With PBEsol, we obtain for Li<sub>2</sub>H<sub>4</sub>O<sub>2</sub>BrI (#25) (+1% strain along the [001] axis, no transverse cell relaxation) (remark: without LO-TO splitting) a top zone-centre optical mode of 3368 cm^-1. With r²SCAN, we obtain for Ba<sub>2</sub>InPO<sub>6</sub> (#225) (+2.25% (001) biaxial strain) (remark: without LO-TO splitting) a top zone-centre optical mode of 721 cm^-1. With HSE06+D3(BJ), we obtain for GdFClI (R3m) (remark: without LO-TO splitting) a top zone-centre optical mode of 343 cm^-1. With PBEsol, we obtain for Bi2GeO5 (Cmc21) (+0.75% biaxial strain in the (100) plane) (remark: without LO-TO splitting) a top zone-centre optical mode of 800 cm^-1.